Calculated properties

We ran rev-vdW-DF2 on the band of the antisymmetric C-H stretch of CH2 bonded to C and O (one mode per cell) at the reacting site after the step O-H* + SiMe3(OEt) → O-SiMe2(OEt)* + CH4 on α-cristobalite SiO2(101) with 4.9 single silanols per nm² (1.6 nm² cell) (remark: the product may have lower forms) and found that its average length of the bonds undergoing the stretching vibration is 1.105 Å.
We ran r2SCAN + harmonic transition-state theory on I migration by the interstitial mechanism in TaN [P-6m2] (at rest I takes a site of N and pushes that atom out, in the fastest direction, within the (001) plane, under 1 bar each of HI and H2, as if the solution stayed dilute and no compound formed) (remark: not checked against measurements; the small cell strains the interstitial, raising its energy; the small cell strains the saddle, raising its energy; one saddle of the network is mostly a move of host atoms, with an assumed prefactor; a lower path may have been missed) and found that its log₁₀ of the permeability Φ (atoms m⁻¹ s⁻¹) at 100 °C is -281.8, its log₁₀ of the permeability Φ (atoms m⁻¹ s⁻¹) at 400 °C is -148.8 and its log₁₀ of the permeability Φ (atoms m⁻¹ s⁻¹) at 800 °C is -87.1.
We ran r2SCAN+rVV10 on a surface O atom (bonded to H and Ga, and to Zr of the adsorbate; accepting an H bond from O; 0.6 Å below the adsorbate-free surface's top heavy atom) beside the adsorbed product of the step O-H* + Zr(NMe2)4 → O-Zr(NMe2)3* + HNMe2 on hydroxylated β-Ga2O3(010), with 5.8 terminal OH and 5.8 bridging OH per nm² (coverage 0.73 per nm²) (remark: the product may have lower forms) and found that its bonded O–H distance is 0.96 Å, its bonded O–Ga distance is 2.13 Å, its d(O–Zr_ads) is 2.25 Å and its H-to-acceptor distance in the hydrogen bond received from oxygen is 1.63 Å.
When C on O's site in tetragonal PbTiO3 [P4mm] (on the 2c site with 2 Ti neighbours at a mean 1.97 Å) is calculated with DFT-HSE06, the C–O nearest-neighbour bond length for charge +6 is 1.27 Å and the C off-site displacement, q = +6 is 2.13 Å.
When a Ti atom (in C9H21O3Ti; bonded to 3 O, and to O of the surface) of the adsorbed product of the step O-H* + Ti(OiPr)4 → O-Ti(OiPr)3* + iPrOH on hydroxylated (111) surface of bixbyite-type In₂O₃ with a bridging OH coverage of 3.4 nm⁻² (at a coverage of 0.56/nm²) is calculated with PBEsol ΔSCF on r2SCAN+rVV10 geometries (remark: its lab check passed, but had no case like this; its calibration, in a metal, may not carry over; the product may have lower forms; less sure for a transition metal in a compound), the BE(Ti 2p3/2) relative to E_vac of the surface prior to adsorption (single-line experimental calibration) is 461.10 eV.
When a vacant O site near the interface of SiO₂ on the (110) surface of Si₀.₇₅Ge₀.₂₅ strained to Si (within amorphous SiO₂ at 0.3 Å from interface 1, bonded neighbors of site: 2 Si, E_F − E_V(Si₀.₇₅Ge₀.₂₅) = 0, vs. molecular O₂) is calculated with DFT-r2SCAN (remark: one site in one model; includes a wider rearrangement of the stack; not checked against measurements), the formation energy, charge state -1 is 6.79 eV and the formation energy, charge state -2 is 7.50 eV.
When the P knock-on in indium phosphide [#216] (PKA coordinated by 4 In, 144-atom supercell, 0 K, recoil direction [0.17 -1 0.01], 48° from the direction to a bonded neighbor, impact parameter 1.7 Å with the In atom 4.6 Å ahead, single trajectory, PKA energy 15.7 eV) is calculated with r2SCAN molecular dynamics, the E_kin of the PKA at 38.35 fs is 6.10 eV, the E_kin of the PKA at 59 fs is 3.87 eV, the E_kin of the PKA at 86.68 fs is 2.68 eV, the E_kin of the PKA at 129.85 fs is 0.92 eV, the E_kin of the PKA at 193.33 fs is 0.33 eV and the E_kin of the PKA at 291.57 fs is 0.12 eV.
We ran RPBE at r2SCAN's lattice on the H interstitial neighboring a substitutional Mg impurity in diamond (carbon) (Cs geometry, charge q = -1) (remark: may depend on the cell's size and k-points) and found that its bond length r(H–C) in the defect centre is 1.056 Å and its bond length r(Mg–H) in the defect centre is 1.539 Å.